DFT results

compound	symmetry	case	expt.	theory	remark	result
FeCo2Te4	C2/m	at p = 5 GPa	-	DFT (PBE)	-	density of states within about 0.2 eV of the Fermi level 0.640 states/eV per atom; spin polarisation near the Fermi level -5.26 %; largest spin moment on one atom 0.747 μB
NbPt2Se6	C2/m	-	-	vdW-DF-cx	-	density of states within about 0.2 eV of the Fermi level 0.607 states/eV per atom
CoAg	P3m1	-	-	r2SCAN meta-GGA	-	density of states within about 0.2 eV of the Fermi level 0.532 states/eV per atom; mean Fermi velocity 5.246 10⁵ m/s; spin polarisation near the Fermi level -49.70 %; largest spin moment on one atom 1.954 μB
Pt2AgCu3	Pm	-	-	DFT (PBEsol)	-	density of states within about 0.2 eV of the Fermi level 0.360 states/eV per atom
TlAuBi2	P4/mmm	-	-	DFT (PBE)	-	density of states within about 0.2 eV of the Fermi level 0.529 states/eV per atom
Fe2Co2N	P4/mmm	at 10 GPa	-	DFT (PBE)	-	density of states within about 0.2 eV of the Fermi level 0.876 states/eV per atom; largest spin moment on one atom 2.123 μB
CoCrGe2	P2_1	-	-	PW91	-	density of states within about 0.2 eV of the Fermi level 0.709 states/eV per atom; spin polarisation near the Fermi level -17.82 %; largest spin moment on one atom 0.817 μB
TiPtTe4	P2/m	-	-	rev-vdW-DF2	-	density of states within about 0.2 eV of the Fermi level 0.615 states/eV per atom
ordered MnSe0.75Te0.25	-	freestanding sheet, +1.5% uniaxial strain along the shortest lattice vector	-	DFT (PBEsol)	-	density of states within about 0.2 eV of the Fermi level 0.479 states/eV per atom; spin polarisation near the Fermi level 37.96 %; largest spin moment on one atom 1.588 μB; energy relative to the unstrained cell 0.455 meV/atom; uniaxial stress, positive in tension 0.400 N/m
Mn2PtPd5	P4/mmm	-	-	rSCAN	-	density of states within about 0.2 eV of the Fermi level 0.821 states/eV per atom; spin polarisation near the Fermi level -22.11 %; largest spin moment on one atom 4.145 μB
CdSiAsCl	P3m1	-	-	DFT-LDA	doubtful	density of states within about 0.2 eV of the Fermi level 0.256 states/eV per atom
TiCoSi4	Amm2	-	-	r2SCAN meta-GGA	-	density of states within about 0.2 eV of the Fermi level 0.515 states/eV per atom
FeCl2 (iron dichloride)	-	freestanding sheet	-	DFT (PBE)	-	density of states within about 0.2 eV of the Fermi level 0.711 states/eV per atom; spin polarisation near the Fermi level -100 %; largest spin moment on one atom 3.521 μB
LaB6 (lanthanum hexaboride)	Pm-3m	-3% equibiaxial strain in (111)	-	DFT (PBEsol)	-	density of states within about 0.2 eV of the Fermi level 0.133 states/eV per atom; energy relative to the unstrained cell 19.77 meV/atom; mean in-plane stress, positive in tension -10.36 GPa
PtNiS2	Pmmm	+3% biaxial strain in the (001) plane, other dimensions held	-	DFT (PBE)	doubtful	density of states within about 0.2 eV of the Fermi level 0.266 states/eV per atom; mean Fermi velocity 2.158 10⁵ m/s
cubic lanthanum titanium trioxide	Pm-3m	-	-	LAK	-	density of states within about 0.2 eV of the Fermi level 0.423 states/eV per atom
Co2PtNi	Cmmm	-	-	DFT (PBE)	-	density of states within about 0.2 eV of the Fermi level 1.058 states/eV per atom; mean Fermi velocity 3.296 10⁵ m/s; spin polarisation near the Fermi level -67.79 %; largest spin moment on one atom 1.731 μB
VMoTe2	P-3m1	-	-	DFT (PBE)	doubtful	density of states within about 0.2 eV of the Fermi level 0.589 states/eV per atom; mean Fermi velocity 2.773 10⁵ m/s; spin polarisation near the Fermi level 86.67 %; largest spin moment on one atom 1.624 μB
fcc platinum	-	-	shear modulus = 64.2 GPa (pure, drawn), Young's modulus = 168 GPa (fcc), C11 = 346.7 GPa (cubic, single crystal), C12 = 250.7 GPa (fcc, 298 K)	revTPSS	-	density of states within about 0.2 eV of the Fermi level 1.751 states/eV per atom; mean Fermi velocity 4.366 10⁵ m/s; shear modulus (Hill average) 63.30 GPa; Young's modulus (Hill average) 177.1 GPa; elastic constant C11 356.6 GPa; elastic constant C12 258.9 GPa
In2O (diindium monoxide)	Pn-3m	-	-	DFT-LDA	-	density of states within about 0.2 eV of the Fermi level 0.518 states/eV per atom; elastic constant C11 82.47 GPa; elastic constant C12 54.91 GPa
Ga2Pt	P4/mmm	-	-	DFT (PBEsol)	-	density of states within about 0.2 eV of the Fermi level 0.504 states/eV per atom; mean Fermi velocity 7.087 10⁵ m/s
zirconium thallium carbide MAX phase	-	-	-	DFT (PBEsol)	-	density of states within about 0.2 eV of the Fermi level 0.289 states/eV per atom
YCr2B6	Immm	-	-	DFT (PBEsol)	-	density of states within about 0.2 eV of the Fermi level 0.422 states/eV per atom
TaCrMoC3	P3m1	+1% equibiaxial strain in (0001)	-	DFT (PBE)	-	density of states within about 0.2 eV of the Fermi level 0.454 states/eV per atom; spin polarisation near the Fermi level -3.68 %; largest spin moment on one atom 1.603 μB; energy relative to the unstrained cell 3.061 meV/atom; mean in-plane stress, positive in tension 4.934 GPa
ordered Ba0.5Ca0.5Sb2	Pm	-3% biaxial strain parallel to (100), zero out-of-plane strain	-	DFT (PBEsol)	doubtful: the k-mesh, or the interpolation on it, may be too coarse	density of states within about 0.2 eV of the Fermi level 0.287 states/eV per atom
Gd2CuO4 (gadolinium copper oxide)	I4/mmm	-	-	r2SCAN+D3(BJ)	doubtful	density of states within about 0.2 eV of the Fermi level 0.099 states/eV per atom; spin polarisation near the Fermi level -6.60 %
SrNb2C2	P2/m	-1% equibiaxial strain in (010)	-	BLYP	-	density of states within about 0.2 eV of the Fermi level 0.483 states/eV per atom; energy relative to the unstrained cell 2.974 meV/atom; mean in-plane stress, positive in tension -2.687 GPa
GaAlAsBi	R3m	-	-	DFT-LDA	-	density of states within about 0.2 eV of the Fermi level 0.063 states/eV per atom
TiMoCN	P3m1	-0.5% uniaxial deformation along [0001]	-	DFT (PBEsol)	-	density of states within about 0.2 eV of the Fermi level 0.874 states/eV per atom; mean Fermi velocity 2.622 10⁵ m/s; energy relative to the unstrained cell 0.289 meV/atom; uniaxial stress, positive in tension -2.068 GPa
Nb3Pb	Pm-3n	cell parameters taken from Nb3Al	-	r2SCAN meta-GGA	doubtful: the average over energy may be far from the value at the Fermi level itself, and can even change the other way	density of states within about 0.2 eV of the Fermi level 1.191 states/eV per atom
Ac3In	P6_3/mmc	-	-	r2SCAN meta-GGA	-	density of states within about 0.2 eV of the Fermi level 1.235 states/eV per atom
Zr2Si (dizirconium silicide)	I4/mcm	cell parameters taken from Zr2Ga	-	DFT (PBE)	-	density of states within about 0.2 eV of the Fermi level 0.603 states/eV per atom